We ran r2SCAN+U on Ga2AlVO6 (C2/c) and found that its mean phonon frequency ⟨ω⟩ for Ga atoms is 255 1/cm, its mean phonon frequency ⟨ω⟩ for Al atoms is 403 1/cm, its mean phonon frequency ⟨ω⟩ for V atoms is 310 1/cm and its mean phonon frequency ⟨ω⟩ for O atoms is 504 1/cm.

We ran DFT-r2SCAN on Cs2Al2Sb2O7 (P-3m1) and found that its mean phonon frequency ⟨ω⟩ for Cs atoms is 73 1/cm, its mean phonon frequency ⟨ω⟩ for Al atoms is 478 1/cm, its mean phonon frequency ⟨ω⟩ for Sb atoms is 166 1/cm and its mean phonon frequency ⟨ω⟩ for O atoms is 437 1/cm.

We ran r2SCAN+rVV10 on BaTeS3 (Pnma) and found that its mean phonon frequency ⟨ω⟩ for Ba atoms is 70 1/cm, its mean phonon frequency ⟨ω⟩ for Te atoms is 137 1/cm and its mean phonon frequency ⟨ω⟩ for S atoms is 198 1/cm.

We ran r2SCAN+rVV10 on rhombohedral MgSn$_{3}$Se$_{4}$ (R$\bar{3}$m, No. 166) and found that its mean phonon frequency ⟨ω⟩ for Mg atoms is 173 1/cm, its mean phonon frequency ⟨ω⟩ for Sn atoms is 77 1/cm and its mean phonon frequency ⟨ω⟩ for Se atoms is 106 1/cm.

When rhombohedral CdIn$_{4}$Sb$_{4}$Se (R3m, No. 160) is calculated with r2SCAN+rVV10, the mean phonon frequency ⟨ω⟩ for Cd atoms is 86 1/cm, the mean phonon frequency ⟨ω⟩ for In atoms is 117 1/cm, the mean phonon frequency ⟨ω⟩ for Sb atoms is 123 1/cm and the mean phonon frequency ⟨ω⟩ for Se atoms is 130 1/cm.

We ran DFT-r2SCAN on tetragonal LaMgSn$_{2}$ (I$\bar{4}$2m, No. 121) and found that its phonon band centre is 115 1/cm, its Debye temperature from the mean phonon frequency is 220 K, its largest gap in the phonon spectrum is 32 1/cm, its zero-point vibrational energy (ZPVE) is 21.3 meV per atom and its constant-volume specific heat capacity at 298 K is 0.242 J/(g K).

When trigonal In$_{2}$VTe$_{4}$ (P$\bar{3}$m1, No. 164) is calculated with r2SCAN+rVV10, the mean phonon frequency ⟨ω⟩ for In atoms is 116 1/cm, the mean phonon frequency ⟨ω⟩ for V atoms is 184 1/cm and the mean phonon frequency ⟨ω⟩ for Te atoms is 105 1/cm.

We ran DFT-r2SCAN on cubic Ge$_{3}$Sb$_{4}$O$_{12}$ (I$\bar{4}$3d, No. 220) and found that its mean phonon frequency ⟨ω⟩ for Ge atoms is 298 1/cm, its mean phonon frequency ⟨ω⟩ for Sb atoms is 162 1/cm and its mean phonon frequency ⟨ω⟩ for O atoms is 432 1/cm.

We ran DFT-r2SCAN on monoclinic Na$_{3}$ScCl$_{6}$ (P2$_{1}$/c, No. 14) and found that its mean phonon frequency ⟨ω⟩ for Na atoms is 133 1/cm, its mean phonon frequency ⟨ω⟩ for Sc atoms is 228 1/cm and its mean phonon frequency ⟨ω⟩ for Cl atoms is 151 1/cm.

We ran DFT-r2SCAN on orthorhombic Li$_{5}$NBr$_{2}$ (Immm, No. 71) and found that its mean phonon frequency ⟨ω⟩ for Li atoms is 345 1/cm, its mean phonon frequency ⟨ω⟩ for N atoms is 434 1/cm and its mean phonon frequency ⟨ω⟩ for Br atoms is 86 1/cm.

When tetragonal vanadium antimonate (I4$_{1}$md, No. 109) is calculated with DFT-r2SCAN, the mean phonon frequency ⟨ω⟩ for V atoms is 303 1/cm, the mean phonon frequency ⟨ω⟩ for Sb atoms is 236 1/cm and the mean phonon frequency ⟨ω⟩ for O atoms is 471 1/cm.

We ran DFT-r2SCAN on cubic V$_{3}$Ga$_{2}$N (P4$_{1}$32, No. 213) and found that its mean phonon frequency ⟨ω⟩ for V atoms is 243 1/cm, its mean phonon frequency ⟨ω⟩ for Ga atoms is 200 1/cm and its mean phonon frequency ⟨ω⟩ for N atoms is 522 1/cm.

When CoGe2 (Cmce) is calculated with DFT-r2SCAN, the mean phonon frequency ⟨ω⟩ for Co atoms is 205 1/cm and the mean phonon frequency ⟨ω⟩ for Ge atoms is 170 1/cm.

We ran DFT-r2SCAN on magnesite (magnesium carbonate) and found that its mean phonon frequency ⟨ω⟩ for Mg atoms is 309 1/cm, its mean phonon frequency ⟨ω⟩ for C atoms is 1038 1/cm and its mean phonon frequency ⟨ω⟩ for O atoms is 551 1/cm.

When rhombohedral FeF3 (R-3c) is calculated with r2SCAN+U, the mean phonon frequency ⟨ω⟩ for Fe atoms is 281 1/cm and the mean phonon frequency ⟨ω⟩ for F atoms is 299 1/cm.

We ran DFT-r2SCAN on orthorhombic BaLu$_{2}$O$_{4}$ (Pnma, No. 62) and found that its mean phonon frequency ⟨ω⟩ for Ba atoms is 119 1/cm, its mean phonon frequency ⟨ω⟩ for Lu atoms is 135 1/cm and its mean phonon frequency ⟨ω⟩ for O atoms is 377 1/cm.

We ran DFT-r2SCAN on rhombohedral rubidium hexafluorobismuthate (R$\bar{3}$, No. 148) and found that its mean phonon frequency ⟨ω⟩ for Rb atoms is 71 1/cm, its mean phonon frequency ⟨ω⟩ for Bi atoms is 149 1/cm and its mean phonon frequency ⟨ω⟩ for F atoms is 275 1/cm.

We ran DFT-r2SCAN on monoclinic MnCrVSe$_{4}$ (Cm, No. 8) and found that its mean phonon frequency ⟨ω⟩ for Mn atoms is 156 1/cm, its mean phonon frequency ⟨ω⟩ for Cr atoms is 193 1/cm, its mean phonon frequency ⟨ω⟩ for V atoms is 185 1/cm and its mean phonon frequency ⟨ω⟩ for Se atoms is 143 1/cm.

We ran r2SCAN+rVV10 on trigonal Mg$_{4}$CdSe$_{5}$ (P3m1, No. 156) and found that its mean phonon frequency ⟨ω⟩ for Mg atoms is 248 1/cm, its mean phonon frequency ⟨ω⟩ for Cd atoms is 102 1/cm and its mean phonon frequency ⟨ω⟩ for Se atoms is 137 1/cm.

When cubic Ti$_{3}$Sb (Pm$\bar{3}$n, No. 223) is calculated with DFT-r2SCAN, the mean phonon frequency ⟨ω⟩ for Ti atoms is 200 1/cm and the mean phonon frequency ⟨ω⟩ for Sb atoms is 132 1/cm.

We ran DFT-r2SCAN on β-K2SO4-type cesium selenate and found that its mean phonon frequency ⟨ω⟩ for Cs atoms is 60 1/cm, its mean phonon frequency ⟨ω⟩ for Se atoms is 323 1/cm and its mean phonon frequency ⟨ω⟩ for O atoms is 401 1/cm.

When tetragonal Ga$_{2}$SnTe (I$\bar{4}$2d, No. 122) is calculated with r2SCAN+rVV10, the mean phonon frequency ⟨ω⟩ for Ga atoms is 151 1/cm, the mean phonon frequency ⟨ω⟩ for Sn atoms is 127 1/cm and the mean phonon frequency ⟨ω⟩ for Te atoms is 108 1/cm.

Experiment gives AlTi4N3 (P63/mmc) a Debye temperature of 506 °C, or 779 K (calorimetric, adiabatic calorimetry). When AlTi$_{4}$N$_{3}$ MAX phase is calculated with DFT-r2SCAN, the phonon band centre is 385 1/cm, the Debye temperature from the mean phonon frequency is 739 K, the largest gap in the phonon spectrum is 87 1/cm, the zero-point vibrational energy (ZPVE) is 71.7 meV per atom and the constant-volume specific heat capacity at 298 K is 0.570 J/(g K).

When monoclinic Y$_{2}$NiRhO$_{6}$ (P2$_{1}$/c, No. 14) is calculated with r2SCAN+U, the phonon band centre is 336 1/cm, the Debye temperature from the mean phonon frequency is 644 K, the largest gap in the phonon spectrum is 11 1/cm, the zero-point vibrational energy (ZPVE) is 62.4 meV per atom and the constant-volume specific heat capacity at 298 K is 0.452 J/(g K).

When cubic Mg$_{4}$P$_{6}$ON$_{12}$ (I$\bar{4}$3m, No. 217) is calculated with DFT-r2SCAN, the mean phonon frequency ⟨ω⟩ for Mg atoms is 307 1/cm, the mean phonon frequency ⟨ω⟩ for P atoms is 596 1/cm, the mean phonon frequency ⟨ω⟩ for O atoms is 375 1/cm and the mean phonon frequency ⟨ω⟩ for N atoms is 679 1/cm.

When hexagonal La$_{3}$LuBeS$_{7}$ (P6$_{3}$, No. 173) is calculated with DFT-r2SCAN, the mean phonon frequency ⟨ω⟩ for La atoms is 101 1/cm, the mean phonon frequency ⟨ω⟩ for Lu atoms is 116 1/cm, the mean phonon frequency ⟨ω⟩ for Be atoms is 435 1/cm and the mean phonon frequency ⟨ω⟩ for S atoms is 225 1/cm.

We ran DFT-r2SCAN on orthorhombic niobium oxyphosphate (Pna2$_{1}$, No. 33) and found that its mean phonon frequency ⟨ω⟩ for Nb atoms is 261 1/cm, its mean phonon frequency ⟨ω⟩ for P atoms is 653 1/cm and its mean phonon frequency ⟨ω⟩ for O atoms is 483 1/cm.

When orthorhombic copper indium sulfide (Pna2$_{1}$, No. 33) is calculated with DFT-r2SCAN, the mean phonon frequency ⟨ω⟩ for Cu atoms is 110 1/cm, the mean phonon frequency ⟨ω⟩ for In atoms is 123 1/cm and the mean phonon frequency ⟨ω⟩ for S atoms is 262 1/cm.

When cubic ErAu$_{2}$In (Fm$\bar{3}$m, No. 225) is calculated with DFT-r2SCAN, the mean phonon frequency ⟨ω⟩ for Er atoms is 99 1/cm, the mean phonon frequency ⟨ω⟩ for Au atoms is 60 1/cm and the mean phonon frequency ⟨ω⟩ for In atoms is 101 1/cm.

When monoclinic Zn$_{2}$Sn$_{2}$SbAs$_{3}$ (C2, No. 5) is calculated with r2SCAN+rVV10, the phonon band centre is 150 1/cm, the Debye temperature from the mean phonon frequency is 288 K, the largest gap in the phonon spectrum is 0 1/cm, the zero-point vibrational energy (ZPVE) is 27.9 meV per atom and the constant-volume specific heat capacity at 298 K is 0.265 J/(g K).

When TiAu4 (I4/m) is calculated with DFT-r2SCAN, the mean phonon frequency ⟨ω⟩ for Ti atoms is 194 1/cm and the mean phonon frequency ⟨ω⟩ for Au atoms is 95 1/cm.

We ran DFT-r2SCAN on monoclinic CdBeSe$_{2}$ (Cm, No. 8) and found that its mean phonon frequency ⟨ω⟩ for Cd atoms is 104 1/cm, its mean phonon frequency ⟨ω⟩ for Be atoms is 423 1/cm and its mean phonon frequency ⟨ω⟩ for Se atoms is 156 1/cm.